## isolated slab with 5 metal-atom layers built from bulk antipolar Pbca ZrO$_2$ in the (211) orientation, Miller indices referred to a 10.1 × 5.3 × 5.1 Å cell, NH substituted for O, 4 per 91 Å² surface cell on each side
r2SCAN+rVV10 results
remark: not checked against measurements
average bond length of 2-fold coordinated surface O: 2.00 Å
mean Bader charge of 2-coordinate oxygen at the surface: -1.27 e
average bond length of 3-fold coordinated surface O: 2.16 Å
mean Bader charge of 3-coordinate oxygen at the surface: -1.35 e
average bond length of 4-fold coordinated surface O: 2.19 Å
mean Bader charge of 4-coordinate oxygen at the surface: -1.35 e